Simulation summary

With HSE, we obtain for an O vacancy (charge +1; the missing O was bonded to 1 In, 1 Ga and 2 Zn; nearest metals Ga at 1.8 Å, In at 2.0 Å, Zn at 2.6 Å, Zn at 2.8 Å and Zn at 2.9 Å) in non-crystalline In–Ga–Zn oxide with [In]:[Ga]:[Zn] = 3:1:2 (remark: not checked against measurements; a learned potential made the glass; the structure isn't a minimum in HSE06) a relative energy E_rel (zero at the mean of the two neighboring charge states, positive for a never-stable form) of 0.96 eV.